Simulation summary

When a gallium dangling bond back-bonded to three nitrogen atoms near the interface of SiO2 on polar Al0.25Ga0.75N faces (0.6 Å into the Al0.25Ga0.75N from interface 1, the metal face, (0001), of Al0.25Ga0.75N against SiO2, total charge 0, reaction: among the atoms of Ga• + H2O, a step that breaks Ga-O and O-H and forms Al-O, Ga-H, Ga-O and Ga-O) is calculated with HSE06 (remark: one path at one site in one model; a more direct path may be much lower; an end point may not be fully relaxed; may include a change elsewhere in the stack; more than one step, with one saddle converged; not checked against measurements), the E_TS relative to neutral DB + H2O(g) is 0.51 eV.
We ran RPBE on a Si dangling bond (backed by one Ge, one O and one Si) near the interface of HfO2/SiO2 on Si0.75Ge0.25(001) strained to Si (0.6 Å into the Si0.75Ge0.25 from interface 1, the upper (001) face of Si0.75Ge0.25 against SiO2, total charge 0, reaction: Si• + H2O → Si-OH + H) (remark: one path at one site in one model; the released atom ends up bonded, not free; an end point may not be fully relaxed; not checked against measurements) and found that its E_TS relative to neutral DB + H2O(g) is 0.89 eV.
When a near-interface Ge dangling bond with three Ge back-bonds at SiO2/Ge(001) (1.1 Å into the Ge from interface 2, total charge 0, reaction: Ge• + H2O → Ge-OH + H) is calculated with LC-ωPBE (remark: one path at one site in one model; the released atom ends up bonded, not free; a higher saddle may be missing; not checked against measurements), the E_TS relative to neutral DB + H2O(g) is 1.53 eV.
When a Si dangling bond backed by two Si and one Ge near the SiO2/Si0.75Ge0.25(110) interface, with the Si0.75Ge0.25 strained to Si (0.8 Å into the Si0.75Ge0.25 from interface 2, total charge 0, reaction: Si• + H2O → Si-OH + H) is calculated with LC-ωPBE (remark: one path at one site in one model; the bonds that change differ from those named; the released atom ends up bonded, not free; an end point may not be fully relaxed; not checked against measurements), the E_TS relative to neutral DB + H2O(g) is 1.31 eV and the E_FS relative to neutral DB + H2O(g) is 0.85 eV.